Calculated properties

According to rev-vdW-DF2, V2CrMn (Fm-3m) has a bulk modulus of 244 GPa.

According to DFT-PBEsol, Os2CoGe (F-43m) has a density of 15.89 g/cm³, a mean distance to the nearest neighbour of 2.590 Å, a lattice constant a of 5.981 Å and a mean distance from the Os site to its 8 nearest neighbours of 2.590 Å.

At the LAK level, ZrSi (zirconium monosilicide) (No. 65) shows a formation energy of -0.5 eV/atom. Measurements on ZrSi (FeB type, Pnma) find a formation enthalpy of -37 kcal/mol (298 K).

At the DFT-PBEsol level, PdTe (Fm-3m) (+0.5% biaxial strain in the (001) plane) (remark: without LO-TO splitting) shows a highest zone-center phonon frequency of 149 cm-1.

According to r2SCANh, ErAlB2O6 (No. 148) has a volume of 10 Å³/atom.

According to r2SCAN+rVV10, PtVMoTe6 (Cm) has a density of 8.045 g/cm³, a mean distance to the nearest neighbour of 2.673 Å, a lattice constant a of 14.16 Å, a lattice constant b of 3.688 Å, a lattice constant c of 9.102 Å and a β of the conventional cell of 105.8 °.

According to DFT-PBEsol, Ce2FeGe4 (Amm2) (-1% uniaxial strain along [100]) has a density of states within about 0.2 eV of the Fermi level of 1.416 states/eV per atom, a spin polarisation near the Fermi level of -20.16 %, a largest spin moment on one atom of 0.900 μB, an energy relative to the unstrained cell of 1.001 meV/atom and a uniaxial stress, positive in tension of -1.622 GPa.

At the DFT-PBEsol level, Pd7Ni2Sn2Sb (P-3m1) shows a volume of 15 Å³/atom.